| Compound | Space group | Case | Method | Remark | Result |
|---|---|---|---|---|---|
| amorphous indium gallium oxide with an atomic In:Ga ratio of 3:1 | - | H atom (of a hydroxyl; nearest O at 0.979 and 1.89 Å; its O has Ga at 2.00 Å (which has 6 O), In at 2.14 Å (6 O)) at interstitial H (charge +1; as a hydroxyl; nearest metals Ga at 2.5 Å, In at 2.5 Å, Ga at 2.7 Å, In at 2.7 Å and Ga at 3.0 Å) | r2SCAN meta-GGA | such values missed their lab check, which had only other elements; a learned potential made the glass; includes a lasting rearrangement of the glass | quadrupole coupling C_Q of ²H 0.249 MHz; field-gradient asymmetry η 0.10 |
| Rh(C2H4)2Cp adsorbed on Rh(211) precovered with 1.7 (Cp) per nm² | - | A = 1.78 nm² | RPBE//rev-vdW-DF2 | the same calculation in rev-vdW-DF2 missed its lab check on clean surfaces; the search may have missed a lower arrangement of the layer | formation energy (against Rh(C2H4)2Cp(g)) 0.89 eV; change in adsorption energy from the clean surface (positive if weaker) 1.16 eV |
| bare cubic TaN(100), distorted | - | C atom (bonded to H, O and 2 C; one of 4 alike) of intact adsorbed Ti(OiPr)4, coverage 0.65 per nm² | r²SCAN+rVV10 | the thin slab distorts; the surface is metastable, as it has a lower form | bond length C-H 1.10 Å; bond length C-O 1.43 Å; bond length C-C 1.52 Å; height above the adsorbate-free surface's top heavy atom 2.5 Å |
| zinc-blende SiGe | - | Ga substituting for Si neighboring a H interstitial defect (Ga(Si)–H(i)), alloy with ordered site occupancy, spin-only moment 1 μ_B at charge state -1, 0 μ_B at charge state -2, higher-energy metastable configuration at charge state -1 | DD-r²SCAN | one charge is never the lowest (negative U); the pair isn't bound at some charges; depends on the cell's size; such values missed their lab check | vertical emission energy if radiative (electron capture at charge -1) 0.53 eV; vertical photoionization energy (electron release from charge -2) 0.73 eV; vertical emission energy if radiative (hole capture at charge -2) 0.37 eV; vertical photoionization energy (hole release from charge -1) 0.57 eV |
| MoC | P-6m2 | Be substituting for C (BeC), chemical-potential range limited by precipitation of the pure elements or by vacancies forming spontaneously, without other compounds as competing phases | r2SCAN meta-GGA | not checked against measurements | solution energy (Mo-rich, Be from bulk Be) 2.81 eV; solution energy (C-rich, Be from bulk Be) 3.24 eV |
| amorphous In-Ga oxide (In:Ga = 2:1) | - | In atom (bonded to 6 O; 3.91 Å from the defect) at interstitial H (charge +1; as a hydroxyl; nearest metals Ga at 2.3 Å, In at 2.4 Å, Ga at 2.6 Å, In at 3.0 Å and In at 3.4 Å) | r2SCAN meta-GGA | not checked against measurements; a learned potential made the glass; without the cell's charged background, about 0.2 eV higher per unit of positive charge; with the core hole its sign may differ | initial-state In 1s binding-energy shift (relative to its element's mean in the defect-free film) -0.28 eV; initial-state In 1s binding-energy shift (relative to the same atom without the defect) 0.03 eV |
| AlBr2(CH3CH(CH2)CH3) adsorbed on Al-terminated D0₂₃-ZrAl3(110) | - | - | detailed balance with unit sticking on rev-vdW-DF2 | this method missed its lab check on binding energies | log10 of the desorption rate constant in s⁻¹ (200 °C) -4.7; log10 of the desorption rate constant in s⁻¹ (300 °C) -0.8; log10 of the desorption rate constant in s⁻¹ (400 °C) 2.0 |
| reaction Ni(EtCp)2* → Ni(EtCp)* + (EtCp)* on Al-terminated Ni2Al3(10-11) | - | - | harmonic transition-state theory on rev-vdW-DF2 | this method missed its lab check on barriers; DFT didn't follow the whole path; the saddle is mainly another motion than the bond's breaking | log10 of the forward rate constant in s⁻¹ (200 °C) 5.2; log10 of the forward rate constant in s⁻¹ (300 °C) 6.6; log10 of the forward rate constant in s⁻¹ (400 °C) 7.6; log10 of the backward rate constant in s⁻¹ (300 °C, per site at unit coverages) -21.8; log10 of the reaction probability per collision from the gas (300 °C) 0.0 |
| α-cristobalite SiO2(101) with a single-silanol density of 4.9 nm⁻² | - | band of the Ru-O stretch of O bonded to C and Ru (mixed with the skeletal bend at Ru bonded to four O; one mode per cell) at the reacting site after the step O-Ru(C5H5)* + HCOOH → O-Ru(O2CH)* + CpH (earlier: RuCp2 binds at O-H and loses Cp as CpH), simulation cell of 1.6 nm² | rev-vdW-DF2 | the product may have lower forms | mean length of the stretching bonds 2.058 Å |
| amorphous indium gallium oxide with an atomic In:Ga ratio of 1:5 | - | O atom (bonded to 3 Ga; 2.31 Å from the defect) at an O vacancy (charge +2; the missing O was bonded to 4 Ga; nearest metals Ga at 2.1 Å, Ga at 2.3 Å, Ga at 2.4 Å, Ga at 2.7 Å and Ga at 3.1 Å) | HSE06 on r²SCAN geometries | such values missed their lab check; a learned potential made the glass; includes a lasting rearrangement of the glass | quadrupole coupling C_Q of ¹⁷O 6.46 MHz |
| polar orthorhombic (Pca21) HfO2 with Sc on 3.12% of the cation sites and P on 3.12% of the cation sites | - | mechanically free, single SQS configuration Hf30ScPO64, uniform polarization flip, spacer layers turn polar and polar layers turn into spacers | DFT (PBEsol) | not checked against measurements; another path to the same state is lower | switching barrier 82.7 meV per formula unit |
| reaction Mo(CH2CHCH2)Cp(CO)2* → Mo(CH2CCH2)Cp(CO)2* + H* on Mo(321) precovered with 1.8 (Cp) per nm² | - | A = 1.67 nm² | optB88-vdW//rev-vdW-DF2 | the same calculation in rev-vdW-DF2 missed its lab check on clean surfaces' barriers; an adsorbate's ring lies on the surface, and has nearly left its metal; it may split as it lands | activation barrier from the adsorbed reactant 1.18 eV |
| Nb_4 on clean monoclinic HfO2(-111) | - | most stable configuration found, no reaction with the surface | DFT (PBEsol) | the same calculation in r2SCAN+rVV10 missed its lab check; the program warned about an electronic state | binding energy per atom against free atoms (positive if bound) 5.56 eV |
| amorphous 2:1:3 indium-gallium-zinc oxide | - | 90 O atoms, no defects, quench #3 | r2SCAN meta-GGA | not checked against measurements; a learned potential made the glass | mean initial-state O 1s binding-energy shift (of the 5 bonded to 3 In and 1 Zn, relative to the mean of all) -0.08 eV; mean initial-state O 1s binding-energy shift (of the 3 bonded to 1 In, 1 Ga and 1 Zn, relative to the mean of all) -0.12 eV; mean initial-state O 1s binding-energy shift (of the 7 bonded to 1 In, 1 Ga and 2 Zn, relative to the mean of all) 0.21 eV; mean initial-state O 1s binding-energy shift (of the 5 bonded to 1 In and 2 Zn, relative to the mean of all) -0.16 eV; mean initial-state O 1s binding-energy shift (of the 10 bonded to 1 In and 3 Zn, relative to the mean of all) -0.02 eV |
| amorphous 2:1:2 indium-gallium-zinc oxide | - | O atom (neighbours Ga at 1.88 Å (which has 4 O), Ga at 1.90 Å (4 O), Zn at 2.04 Å (4 O), In at 2.29 Å (5 O)), defect-free, melt-quenched sample 5, broadened by 1 eV, energy scale aligned to the experimental peak of ZnO | r²SCAN with half a core hole | such values missed their lab check; a learned potential made the glass | onset of the O K-edge absorption (where the cross-section reaches 0.25 Mb) 532.79 eV; centroid of the O K-edge absorption (over 528 to 548 eV) 539.25 eV; peak energy of the O K-edge absorption (1st of 2 peaks) 535.6 eV; peak energy of the O K-edge absorption (2nd of 2 peaks) 539.1 eV |
| α-Al2O3 | - | C substituting for O neighboring Ca substituting for Al (CO–CaAl), charge -1, spin 1, about C1 symmetry, nucleus: Ca with 5 O at 2.07 to 2.34 Å and 1 C at 2.34 Å, part of the defect, 2.34 Å from the atom with the most spin | DD-PBE0 on HSE06 geometries | - | quadrupole coupling eQVzz/h of ⁴³Ca -4.86 MHz; net spin on the atom (in its Voronoi cell) 0.059 electrons |